| compound | symmetry | functional | result |
|---|---|---|---|
| Mn2Fe3SnP6O24 | P1 | r2SCAN+U | electrons per atom (filled shells, Mn 3d) 5.0; band centre from the Fermi level (filled shells, Mn 3d) -2.96 eV; electrons per atom (filled shells, Fe 3d) 5.6; band centre from the Fermi level (filled shells, Fe 3d) -6.11 eV; electrons per atom (filled shells, Sn 5s) 0.6; band centre from the Fermi level (filled shells, Sn 5s) -9.07 eV |
| tantalum ditelluride | R3m | r2SCAN+rVV10 | mean Bader basin volume (Ta) 16.1 Å³; mean Bader basin volume (Te) 33.3 Å³ |